According to PBEsol ΔSCF on r2SCAN+rVV10 geometries, a Cl atom (bonded to Al, and to 2 Hf of the surface; Cl-Al 2.26 Å, Cl-surface Hf 2.63 to 3.06 Å) of intact adsorbed AlCl3 on bare monoclinic HfO2(001) (coverage 0.95 per nm²) (remark: not checked against measurements; the surface is metastable, as it has a lower form; at best metastable, as a reacted form is lower) has a core-level Cl 2p3/2 binding-energy shift (relative to Cl bonded to Al in gaseous AlCl3) of -1.93 eV.

At the r2SCAN ΔSCF on r2SCAN+rVV10 geometries level, a Cl atom (bonded to Hf; one of 4 alike) of intact adsorbed HfCl4 on Ge(100)-(2×1) with one OH and one H coadsorbed on each dimer in a non-alternating arrangement along the row (0.78 nm⁻² coverage) (remark: not checked against measurements; at best metastable, as a reacted form is lower) shows a core-level Cl 2p3/2 binding-energy shift (relative to Cl bonded to Hf in gaseous HfCl4) of -3.10 eV, an initial-state part of the Cl 2p3/2 shift (relative to Cl bonded to Hf in gaseous HfCl4) of -1.76 eV and a final-state (screening) part of the Cl 2p3/2 shift (relative to Cl bonded to Hf in gaseous HfCl4) of -1.34 eV.

At the HSE06 ΔSCF on r2SCAN+rVV10 geometries level, a Cl atom (in Cl3Ti; bonded to Ti; one of 3 alike) of the adsorbed product of the step Si-H* + TiCl4 → Si-TiCl3* + HCl on (100)-oriented Si0.5Ge0.5 in the 2×1 dimer reconstruction with one chemisorbed H at every dimer atom (0.82 nm⁻² coverage) (remark: not checked against measurements; one random arrangement of the alloy; the product may have lower forms; less sure, as electrons probably drifted into a level that the hole pulls down) shows a core-level Cl 2p3/2 binding-energy shift (relative to Cl bonded to Ti in gaseous TiCl4) of -2.17 eV.

According to r2SCAN ΔSCF on r2SCAN+rVV10 geometries, a Cl atom (bonded to Nb, and to Al of the surface; one of 3 alike) of intact adsorbed NbCl5 on pristine (0001) facet of α-phase Al2O3 (0.73 nm⁻² coverage) (remark: not checked against measurements; at best metastable, as a reacted form is lower) has a core-level Cl 2p3/2 binding-energy shift (relative to Cl bonded to Nb in gaseous NbCl5, a mean over 5 such atoms) of -1.19 eV, an initial-state part of the Cl 2p3/2 shift (relative to Cl bonded to Nb in gaseous NbCl5, a mean over 5 such atoms) of -0.51 eV and a final-state (screening) part of the Cl 2p3/2 shift (relative to Cl bonded to Nb in gaseous NbCl5, a mean over 5 such atoms) of -0.68 eV.

According to RPBE ΔSCF on r2SCAN+rVV10 geometries, a Cl atom (in Cl5Si2; bonded to Si, and to Al of the surface) of reacted Si2Cl6 (split into Cl5Si2 (on Al) and Cl (on Al)) on clean Al(111) (0.91 nm⁻² coverage) (remark: not checked against measurements; other products may be lower) has a core-level Cl 2p3/2 binding-energy shift (relative to Cl bonded to Si in gaseous Si2Cl6, after adding the adsorbate-free surface's work function) of -3.00 eV.

At the PBEsol ΔSCF on r2SCAN+rVV10 geometries level, a Cl atom (in Cl3Zr; bonded to Zr, and to Ti of the surface; one of 3 alike) of the adsorbed product of the step ZrCl4 → ZrCl3* + Cl* on clean TiN(100) surface (0.86 nm⁻² coverage) (remark: not checked against measurements; the product may have lower forms) shows a core-level Cl 2p3/2 binding-energy shift (relative to Cl bonded to Zr in gaseous ZrCl4, after adding the adsorbate-free surface's work function) of -3.58 eV.

According to HSE06 ΔSCF on r2SCAN+rVV10 geometries, a Cl atom (in Cl3Ti; bonded to Ti, and to La of the surface; accepting 2 H bonds from O; one of 2 alike) of the adsorbed product of the step O-H* + TiCl4 → O-TiCl3* + HCl on hydroxylated hexagonal La2O3(0001) (10.0 OH/nm²) (0.83 nm⁻² coverage) (remark: not checked against measurements; one of several forms of this termination; the surface is metastable, as it has a lower form; the product may have lower forms; a little less sure, as it converged slowly) has a core-level Cl 2p3/2 binding-energy shift (relative to Cl bonded to Ti in gaseous TiCl4) of -3.99 eV.

At the r2SCAN ΔSCF on r2SCAN+rVV10 geometries level, a Cl atom (bonded to Hf; one of 4 alike) of intact adsorbed HfCl4 on NH2-terminated α-cristobalite SiO2(101) (4.9 NH2/nm²) (0.61 nm⁻² coverage) (remark: not checked against measurements; one of several forms of this termination; the surface is metastable, as it has a lower form) shows a core-level Cl 2p3/2 binding-energy shift (relative to Cl bonded to Hf in gaseous HfCl4) of -3.06 eV, an initial-state part of the Cl 2p3/2 shift (relative to Cl bonded to Hf in gaseous HfCl4) of -2.22 eV and a final-state (screening) part of the Cl 2p3/2 shift (relative to Cl bonded to Hf in gaseous HfCl4) of -0.84 eV.

At the RPBE ΔSCF on r2SCAN+rVV10 geometries level, a Cl atom (bonded to Ti of the surface) of reacted SiMe2Cl2 (split into C2H6ClSi (on Si and Ti) and Cl (on Ti)) on bare C54-phase TiSi2(001) (0.64 nm⁻² coverage) (remark: not checked against measurements; the thin slab distorts; the surface is metastable, as it has a lower form; other products may be lower) shows a core-level Cl 2p3/2 binding-energy shift (relative to Cl bonded to Si in gaseous SiMe2Cl2, after adding the adsorbate-free surface's work function) of -3.92 eV.

According to PBEsol ΔSCF on r2SCAN+rVV10 geometries, a Cl atom (bonded to Mo, and to Zr of the surface; Cl-Mo 2.70 Å, Cl-surface Zr 2.56 Å) of intact adsorbed MoOCl4 on pristine monoclinic ZrO2(-111) (0.75 nm⁻² coverage) (remark: not checked against measurements; partly dissociated, with a bond stretched by over 18%) has a core-level Cl 2p3/2 binding-energy shift (relative to Cl bonded to Mo in gaseous MoOCl4) of -2.52 eV.